1. Zn_i in amorphous Ni₅₀Ta₅₀, optimized from starting points in the largest free-volume pockets, avg. over sites: DFT (r2SCAN) (remark: a learned potential made the glass) Bader charge of Zn at the transition state of the easiest hop -0.37 e, Bader volume of Zn at the saddle point of the lowest-barrier hop 13.2 Å3, μ(Zn) at the saddle point, lowest-barrier hop 0 μB, distance from Zn to its nearest atom at the easiest hop's saddle 2.25 Å